At the LDA level, ordered Ga0.25Al0.75Sb (P-4m2) (pressurized to 4 GPa) shows a harmonic average of the effective mass of holes over crystal directions of 0.168 mₑ.
According to PBE+D3(BJ), InGaAl2Sb4 (P-4m2) (+2% strain applied along the [110] axis) (remark: doubtful: the gap is so narrow that the bands may be inverted) has a harmonic average of the effective mass of holes over crystal directions of 0.045 mₑ.
According to PBEsol, Li2CuTeS3I (Cm) (+2% biaxial (010) strain at constant perpendicular cell length) has a harmonic average of the effective mass of holes over crystal directions of 0.743 mₑ.
According to rev-vdW-DF2, h-BN (P6_3/mmc) (biaxially strained by +2% in the (0001) plane) (remark: doubtful) has a harmonic average of the effective mass of holes over crystal directions of 1.198 mₑ.
According to PBEsol, BaPbSn2O6 (Cm) (remark: doubtful: it relaxed to a cell whose proportions differ from the given one's by over 8%) has a harmonic average of the effective mass of holes over crystal directions of 1.406 mₑ.
According to PBE, a nanosheet of InS (biaxial in-plane strain ε = +1%) has a harmonic average of the effective mass of holes over crystal directions of 0.540 mₑ.
According to PBEsol, sinoite (Si2N2O) (ε = +2.4% along [100], all other strain components zero) has a harmonic average of the effective mass of holes over crystal directions of 1.681 mₑ.
At the PBEsol level, AuSbSSe (R3m) (pressurized to 3 GPa) (remark: doubtful) shows a harmonic average of the effective mass of holes over crystal directions of 0.546 mₑ.
According to LDA, ScInAl2As4 (P3m1) (biaxially strained by -0.75% in the (0001) plane) has a harmonic average of the effective mass of holes over crystal directions of 0.291 mₑ, a total energy per atom referenced to zero strain of 1.055 meV/atom and a direction-averaged in-plane stress σip (positive for tension) of -0.877 GPa.
At the TPSS level, HfZrSn2O8 (P2) (remark: doubtful) shows a harmonic average of the effective mass of holes over crystal directions of 2.381 mₑ.
According to PBE, AlBN2 (Cm) (+0.5% biaxial strain in the (001) plane) (remark: doubtful) has a harmonic average of the effective mass of holes over crystal directions of 0.966 mₑ.
According to PBE, Ba3Hf2ZrO9 (P-3m1) has a harmonic average of the effective mass of holes over crystal directions of 1.191 mₑ.
According to PBE, CsAuLiCl3 (Ama2) (remark: doubtful) has a harmonic average of the effective mass of holes over crystal directions of 1.077 mₑ.
According to MS2, ordered Na0.75Rb0.25F (Pm-3m) (remark: doubtful) has a harmonic average of the effective mass of holes over crystal directions of 1.711 mₑ.
At the PBE level, Ca3ZnF8 (Cmmm) (remark: doubtful) shows a harmonic average of the effective mass of holes over crystal directions of 3.617 mₑ.
At the mBJ level, MgCdZn2S4 (P3m1) shows a harmonic average of the effective mass of holes over crystal directions of 0.793 mₑ.
According to PBE, a sheet of In2SeS (+0.5% biaxial strain in its plane) has a harmonic average of the effective mass of holes over crystal directions of 3.438 mₑ.
At the RPBE level, Mg2TiSiO6 (R3) (-3% strain applied along the [1-100] axis) shows a harmonic average of the effective mass of holes over crystal directions of 1.647 mₑ, a total energy per atom referenced to zero strain of 7.825 meV/atom and an axial stress under uniaxial loading (tensile positive) of -8.326 GPa.
At the PBE level, Pb6S3SeTe2 (C2/m) (biaxially strained by -1% in the (100) plane) (remark: doubtful) shows a harmonic average of the effective mass of holes over crystal directions of 0.134 mₑ.
According to AM05, a nanosheet of ordered SnS1.5Se0.5 has a harmonic average of the effective mass of holes over crystal directions of 0.450 mₑ.
At the r2SCAN level, Sr2HfGeO6 (Fm-3m) (lattice fixed to that of Sr2HfSnO6) (remark: doubtful) shows a harmonic average of the effective mass of holes over crystal directions of 1.245 mₑ.
At the vdW-DF-C09 level, Ba2ZrPbO6 (P4/mmm) (remark: doubtful) shows a harmonic average of the effective mass of holes over crystal directions of 1.176 mₑ.
At the PBEsol level, anatase HfO2 (biaxially strained by -0.5% in the (001) plane) (remark: doubtful) shows a harmonic average of the effective mass of holes over crystal directions of 1.101 mₑ.
According to PBE, LuLaTa2O8 (P2) (remark: doubtful) has a harmonic average of the effective mass of holes over crystal directions of 2.446 mₑ.
At the PBE level, CaSrHf2O6 (Pmm2) (remark: doubtful) shows a harmonic average of the effective mass of holes over crystal directions of 1.877 mₑ.
According to GFN1-xTB (tight binding), MoSSe (Cm) (biaxially strained by +1.5% in the (100) plane) (remark: doubtful: it relaxed to a cell whose proportions differ from the given one's by over 8%) has a harmonic average of the effective mass of holes over crystal directions of 1.248 mₑ, a total energy per atom referenced to zero strain of 4.419 meV/atom and a direction-averaged in-plane stress σip (positive for tension) of 2.418 GPa.
According to PBE, SiCO4 (P2_1) (remark: doubtful) has a harmonic average of the effective mass of holes over crystal directions of 2.673 mₑ.
According to PBEsol, CuGaW2O8 (P2) (remark: doubtful) has a harmonic average of the effective mass of holes over crystal directions of 3.111 mₑ.
At the LDA level, In2GaAlO6 (Cm) (+2% biaxial strain in the (001) plane, other dimensions held) shows a harmonic average of the effective mass of holes over crystal directions of 3.822 mₑ.
According to PBEsol, Pb5SSe2Te2 (R3m) (+1.2% biaxial strain in the (0001) plane) has a harmonic average of the effective mass of holes over crystal directions of 0.110 mₑ, a total energy per atom referenced to zero strain of 1.800 meV/atom and a direction-averaged in-plane stress σip (positive for tension) of 0.819 GPa.
At the PBE level, Y2Al5BN8 (P3m1) (pressurized to 9 GPa) shows a harmonic average of the effective mass of holes over crystal directions of 0.834 mₑ.
According to rev-vdW-DF2, NiSnI6 (R3) (remark: doubtful) has a harmonic average of the effective mass of holes over crystal directions of 0.973 mₑ.